Simulation summary

| crystal | symmetry | functional | net spin moment [μB per atom] |
|---|---|---|---|
| VBaKCl6 | P-31c | r2SCAN+U+rVV10 | 0.22 |